First-principles data

With SevenNet-0 (machine-learned potential), we obtain for ReS3SeW [No. 156] (remark: doubtful: it includes the strain energy of another functional's geometry) an alloy formation enthalpy from the P3m1 parent compounds W2S3Se and Re2S3Se of 19.88 meV per atom.